First-principles data

Task: estimate the DFT-HSE06 result for interstitial F near the a-SiO<sub>2</sub>/a-InGaZnO<sub>4</sub> interface (1.7 Å into the amorphous InGaZnO4 from interface 2, bonded to 1 Ga + 1 Zn at charge +1, bonded to 1 In + 1 Zn at charge -1) (remark: one site in one model; the defect moves or rebonds away from this site).
Answer: total spin magnetic moment (q = +1) 0.00 μ_B, d(F–Ga), shortest bond of the F atom, q = +1 1.886 Å and IAO atomic charge of F for the defect in charge state +1 -0.62 e

Q: What does DFT-HSE06 give for a Si dangling bond (backed by two O and one Si) with added S near the interface of SiO2 on Si(001) (model 2) (0.9 Å into the amorphous SiO2 from interface 1) (remark: one site in one model; the passivant also bonds to other atoms; its rebonding leaves an atom further out short of a bond)?
A: The total spin magnetic moment (q = 0) is 1 μ_B, the d(S–Si), shortest bond of the S atom, q = 0 is 2.123 Å, the IAO atomic charge of S for the defect in charge state 0 is -0.47 e and the highest Hirshfeld atomic spin density, on Si, q = 0 is 0.42 μ_B.

Q: What does DFT-HSE06 give for silicon substituting for aluminum near the interface of amorphous Al<sub>2</sub>O<sub>3</sub> on amorphous InGa<sub>3</sub>Zn<sub>2</sub>O<sub>8</sub> (1.2 Å into the amorphous Al2O3 from interface 2, at a site bonded to 4 O) (remark: one site in one model)?
A: The total spin magnetic moment (q = +1) is 0.00 μ_B, the d(Si–O), shortest bond of the Si atom, q = +1 is 1.594 Å and the IAO atomic charge of Si for the defect in charge state +1 is 1.74 e.

Q: What does DFT-HSE06 give for O vacancy with added N near the amorphous HfO<sub>2</sub>/amorphous SiO<sub>2</sub> interface (0.3 Å into the amorphous HfO2 from interface 1) (remark: one site in one model)?
A: The total spin magnetic moment (q = +3) is 0.00 μ_B, the d(N–O), shortest bond of the N atom, q = +3 is 1.211 Å and the IAO atomic charge of N for the defect in charge state +3 is -0.08 e.

Task: estimate the rev-vdW-DF2 on r2SCAN+rVV10 geometries result for a single nitrogen atom on a suspended single-layer 1H-WS<sub>2</sub> membrane with one sulfur atom missing from its upper side (where it lands from above).
Answer: M<sub>tot</sub> (spin) 1 μ_B

Q: What does DFT-HSE06 give for an O vacancy with added H and F near the interface of SiO2 on the polar faces of 4H-SiC (0.9 Å into the amorphous SiO2 from interface 1, the Si face, (0001), of 4H-SiC against SiO2) (remark: one site in one model)?
A: The total spin magnetic moment (q = +2) is 0.00 μ_B.

Task: estimate the DFT-HSE06 result for a Ge vacancy near the interface of HfO2 on Ge(001) (1.8 Å into the Ge from interface 1, the upper (001) face of Ge against HfO2, at a site bonded to 4 Ge) (remark: one site in one model).
Answer: total spin magnetic moment (q = -2) 0.00 μ_B and shortest Ge-Ge distance across the vacancy in charge state -2 3.12 Å

Q: What does DFT-HSE06 give for a normal Si-Si bond with 2 extra H atoms near the interface of SiO<sub>2</sub> on the (001) face of Si<sub>0.75</sub>Ge<sub>0.25</sub> strained to Si (1.5 Å into the Si0.75Ge0.25 from interface 1) (remark: one site in one model)?
A: The total spin magnetic moment (q = +2) is 0.00 μ_B.

Q: What does DFT-HSE06 give for an O vacancy near the interface of GeO2 on Ge(110) (0.6 Å into the amorphous GeO2 from interface 1, at a site bonded to 2 Ge) (remark: one site in one model)?
A: The total spin magnetic moment (q = +1) is 1 μ_B, the shortest Ge-Ge distance across the vacancy in charge state +1 is 4.17 Å and the highest Hirshfeld atomic spin density, on Ge, q = +1 is 0.50 μ_B.

Task: estimate the DFT-HSE06 result for Co_Mo–H_ad complex in free-standing monolayer 2H-MoS<sub>2</sub> (remark: such sites, shapes and spins missed their lab check).
Answer: M<sub>tot</sub> (spin only, q = +2) 0.0 μ_B, shortest Co–S interatomic distance at charge +2 2.19 Å, q<sub>Bader</sub>(Co), charge state +2 0.54 e, shortest H–S interatomic distance at charge +2 1.35 Å, Δz of H above the outermost atomic plane (q = +2) 1.18 Å and q<sub>Bader</sub>(H), charge state +2 0.05 e

Task: estimate the RPBE-D3(0) on r2SCAN+rVV10 geometries result for one O<sub>2</sub> molecule on suspended graphene containing a double vacancy whose 4 edge atoms are replaced by O (at the transition state for passing through).
Answer: M<sub>tot</sub> (spin) 2 μ_B

Task: estimate the DFT-HSE06 result for a Si vacancy with added H near the interface of pseudomorphic Si0.5Ge0.5 on Si(001) (3.4 Å into the Si from interface 1) (remark: one site in one model).
Answer: total spin magnetic moment (q = +1) 0.00 μ_B, d(H–Si), shortest bond of the H atom, q = +1 1.486 Å and IAO atomic charge of H for the defect in charge state +1 -0.10 e

Task: estimate the HSE06+D3(BJ) result for V_Se with an added H in the near-interface region of amorphous Al<sub>2</sub>O<sub>3</sub> on a WSe<sub>2</sub> monolayer (1.6 Å into the monolayer WSe2 from interface 1) (remark: one site in one model).
Answer: total spin magnetic moment (q = -2) 1 μ_B, d(H–W), shortest bond of the H atom, q = -2 1.843 Å, IAO atomic charge of H for the defect in charge state -2 -0.18 e and highest Hirshfeld atomic spin density, on W, q = -2 0.57 μ_B

Task: estimate the HSE06+D3(BJ) result for an interstitial O defect in the near-interface region of an amorphous HfO<sub>2</sub>/monolayer MoS<sub>2</sub> stack (0.4 Å into the monolayer MoS2 from interface 1, bonded to 3 Hf at charge +1, bonded to 3 Hf at charge -2) (remark: one site in one model; the defect moves or rebonds away from this site; its depth differs with its charge).
Answer: total spin magnetic moment (q = +1) 1 μ_B, d(O–Hf), shortest bond of the O atom, q = +1 1.974 Å, IAO atomic charge of O for the defect in charge state +1 -0.76 e and highest Hirshfeld atomic spin density, on O, q = +1 0.57 μ_B

Task: estimate the DFT-HSE06 result for Sn on Zn's site with added H near the interface of amorphous Al2O3 on ZnO(11-20) (2.3 Å into the ZnO from interface 1) (remark: one site in one model).
Answer: total spin magnetic moment (q = +2) 1 μ_B and highest Hirshfeld atomic spin density, on Sn, q = +2 0.34 μ_B

Q: What does DFT-HSE06 give for Ga vacancy near the pseudomorphic Al<sub>0.25</sub>Ga<sub>0.75</sub>N/GaN(0001) interface (1.6 Å into the GaN from interface 2, the N face, (000-1), of GaN against Al0.25Ga0.75N, at a site bonded to 4 N) (remark: one site in one model)?
A: The total spin magnetic moment (q = -1) is 2 μ_B, the shortest N-N distance across the vacancy in charge state -1 is 3.46 Å and the highest Hirshfeld atomic spin density, on N, q = -1 is 0.74 μ_B.